First-principles data

single Fe atom on freestanding pristine monolayer PtSe2 in the 1T phase, as adsorbed
functional: r²SCAN+rVV10
Bader charge of Fe: 0.66 e
shortest Fe-Se distance: 2.42 Å
shortest Fe-Pt distance: 2.76 Å

reaction Ru(PhEt)(chd)* → Ru(cyclo[C(CHCH3)CHCHCHCHCH])(chd)* + H* on Ru(0001) precovered with 1.3 PhEt per nm², 1.59 nm² cell, PhEt: ethylbenzene, chd: 1,3-cyclohexadiene
functional: harmonic transition-state theory on RPBE//rev-vdW-DF2
remark: any barrier to entering the layer is left out; may be too fast, as any rise to the separated fragments isn't counted
log10 of the reaction probability per collision from the gas (300 °C, if the layer doesn't block it): -23.1

the gas-phase dissociative electron attachment e⁻ + AsH3 → AsH2 + H⁻
functional: CCSD(T)//ωB97X-D3(BJ)
remark: not checked against measurements
thermochemical threshold energy at 0 K: 2.39 eV

reaction Mo(N(CH3)2)4(g) + 2/3 Si3H8(g) → MoSi2(s) + 4 CH3NCH2(g) + 14/3 H2(g)
functional: CCSD(T) with measured sublimation enthalpies and rev-vdW-DF2's formation energy of the solid
reaction enthalpy at 298 K: -0.20 eV

free pair of neutral chromium and arsenic atoms, lowest electronic state found, relative to the separated-atom limit
functional: scalar-relativistic PBE0
remark: not checked against measurements
interaction energy (1.2 Å apart): 42.53 eV
interaction energy (1.3 Å apart): 27.06 eV
interaction energy (1.4 Å apart): 16.95 eV
interaction energy (1.5 Å apart): 10.16 eV
interaction energy (1.6 Å apart): 5.666 eV
interaction energy (1.8 Å apart): 0.847 eV

[Ba(H2PO4)(H2O)8]+ in water, tricapped trigonal prismatic, singlet, ligand bound by 1 phosphoryl O, protonated at phosphoryl O ×2; ligand, in any protonation state: phosphate
functional: B3LYP-D4/C-PCM with no outer waters
bond length from Ba to the ligand's phosphoryl O: 2.791 Å
shortest bond length from Ba to water: 2.824 Å
longest bond length from Ba to water: 3.005 Å

Mo(110)-(2×1) with 0.5 ML of O in threefold hollow sites, Cl atom (bonded to Ta; Cl-Ta 2.30 Å) of intact adsorbed TaCl5, adsorbed at an areal density of 0.89/nm²
functional: r²SCAN on r²SCAN+rVV10 geometries
remark: at best metastable, as a reacted form is lower; a charge-transfer final state, so the main line may lie higher
Bader charge of Cl (with the core hole, counting its charge): 0.04 e
adsorbate's gain of Bader electrons with the core hole (which overstates the charge transfer): 0.86

V_O + H near the HfO2/Si(001) interface, 0.3 Å into the amorphous HfO2 from interface 1, the upper (001) face of Si against HfO2
functional: HSE06
remark: one site in one model; the defect moves or rebonds away from this site; a nearby site is lower; not checked against measurements
binding energy (positive if bound) relative to a free H atom (charge 0 before and after): 1.38 eV

Si substituting for Ti at the asymmetric 82° grain boundary (-1 3 -2)/(-1 0 1) in C54 TiSi2, lowest arrangement found, 9.93 antisite atoms per nm², with a the shortest axis and c the longest
functional: LAK + Landauer transport
remark: the same calculation in r2SCAN missed its lab check on pure metals' clean boundaries; includes any change in the boundary's own structure; a lower structure may exist
specific resistance added to the clean boundary's: 1.5 fΩ m²

ZnTe (F-43m), coherent twin boundary on (111), rotation twin, 3% compression along the plane normal, enthalpy at that constant normal stress
functional: LDA on r²SCAN geometries
remark: not checked against measurements
fault energy: 16.6 mJ/m²

gas-phase dissociation WCp(NO)⁺ → WCp + NO⁺
functional: ωB97M-V//ωB97X-D3(BJ)
remark: not checked against measurements; spin-contaminated; a ground state's spin is unsure; a structure keeps a stray imaginary mode
dissociation energy at 0 K: 6.45 eV

Si(110) with one H on every top Si atom after H→Br exchange of 4.8 per nm², periodic surface cell, 1.25 nm² in area
functional: rev-vdW-DF2//r²SCAN+rVV10
remark: r2SCAN+rVV10 missed its lab check on level shifts
shift of the vacuum level from the unmodified surface (against the potential deep in the slab): 0.68 eV

h-BN-like Al0.67Sc0.33N with 8.33% Ga substitution on the cation sublattice, layers constrained to be planar, epitaxially strained to the (0001) plane of the wurtzite phase at +3% biaxial strain, single Al28Sc16Ga4N48 SQS
functional: r²SCAN
remark: not checked against measurements
energy relative to the wurtzite film: 93.4 meV per formula unit

Ag (Fm-3m), free-standing 0.55 nm diameter [110] nanowire, 4 atoms per repeat, 300 K, current along the wire
functional: PBEsol on rescaled r²SCAN geometries
remark: not checked against measurements
ballistic conductance: 3.00 G₀
ballistic conductance per cross-sectional area: 1.00 ×10¹⁵ S/m²
ratio to the bulk's ballistic conductance per area: 1.08
ratio to the bulk's conductivity (at the same constant relaxation time): 1.06

amorphous 2:2:1 indium-gallium-zinc oxide, O atom (bonded to 3 In and 1 Ga; 2.78 Å from the defect) at interstitial H (charge -1; as H on metal; nearest metals In at 1.8 Å, In at 1.9 Å, Ga at 2.7 Å, Ga at 3.2 Å and In at 3.4 Å)
functional: LAK on r²SCAN geometries
remark: such values missed their lab check; a learned potential made the glass; usually not the lowest form at this charge
quadrupole coupling C_Q of ¹⁷O: 2.91 MHz

Fe_4 cluster on monolayer WSe2, lowest-energy geometry found, no chemical reaction with the support
functional: HSE06+D3(BJ)//r²SCAN+rVV10
remark: the same calculation in r2SCAN+rVV10 missed its lab check; rests on an intact structure that is metastable against reacting with the surface
energy to split into adsorbed clusters of 2 and 2 atoms: 1.85 eV